formula; symmetry; system; theory; remark; result; measured
rhombohedral NbTaLi2O6; R3; at 6 GPa; DFT-LDA; doubtful; hole conductivity effective mass (directional harmonic mean) 3.485 m_0; -
orthorhombic Rb2Se5; P2_12_12_1; -; DFT (PBE); -; hole conductivity effective mass (directional harmonic mean) 1.482 m_0; -
2H-SiC; P6_3mc; +1.2% biaxial strain in the (10-10) plane; AM05; -; "hole conductivity effective mass (directional harmonic mean) 0.680 m_0; strain-induced change in total energy 5.086 meV atom⁻¹; average in-plane normal stress (+ tensile, − compressive) 6.343 GPa"; unstrained SiC (6H, P63mc): hole mass 1 m_e (single overall value)
Li2ScAsS4; C2/m; -; DFT (PBE); -; hole conductivity effective mass (directional harmonic mean) 0.757 m_0; -
orthorhombic PbMg7Se6Te2; Amm2; +2.4% uniaxial strain along [001], other dimensions held; DFT (PBEsol); -; "hole conductivity effective mass (directional harmonic mean) 2.272 m_0; strain-induced change in total energy 2.638 meV atom⁻¹; σ (uniaxial, tension positive) 1.201 GPa"; -
Pb3GeSSe2Te; -; freestanding sheet, +1.5% uniaxial strain along a shortest lattice vector; GLLB-SC; -; hole conductivity effective mass (directional harmonic mean) 0.272 m_0; -
monoclinic BaNCTeCl; P2_1/m; -1.2% biaxial strain in the (100) plane; PW91; doubtful; hole conductivity effective mass (directional harmonic mean) 1.682 m_0; -
SrAl2TiO6; R32; -; r2SCAN meta-GGA; -; hole conductivity effective mass (directional harmonic mean) 1.339 m_0; -
tetragonal NaCsF2; P4/mmm; -; revPBE; doubtful; hole conductivity effective mass (directional harmonic mean) 1.394 m_0; -
orthorhombic AlInPAs; Pmm2; -; MS2; -; hole conductivity effective mass (directional harmonic mean) 0.231 m_0; -
WSSe; -; freestanding sheet, +1% uniaxial strain along a shortest lattice vector; WC; doubtful; hole conductivity effective mass (directional harmonic mean) 0.408 m_0; -
tetragonal AgKTe; P4/nmm; -; DFT (PBE); -; "hole conductivity effective mass (directional harmonic mean) 0.325 m_0; shear modulus (VRH average) 10.80 GPa; polycrystalline Young's modulus (Hill) 27.93 GPa; second-order elastic constant C11 43.98 GPa; second-order elastic constant C12 7.67 GPa"; -
SnGe2O6; C222; -; r2SCAN meta-GGA; doubtful; hole conductivity effective mass (directional harmonic mean) 3.528 m_0; -
h-BN; P63/mmc; +2% biaxial strain in the (0001) plane, other dimensions held; rev-vdW-DF2; doubtful; hole conductivity effective mass (directional harmonic mean) 0.970 m_0; -
zabuyelite (Li2CO3); -; -0.75% biaxial strain in the (100) plane; DFT (PBEsol); doubtful; hole conductivity effective mass (directional harmonic mean) 5.215 m_0; -
tetragonal PbHfSr2O6; P4/m; -; DFT (PBE); -; hole conductivity effective mass (directional harmonic mean) 1.221 m_0; -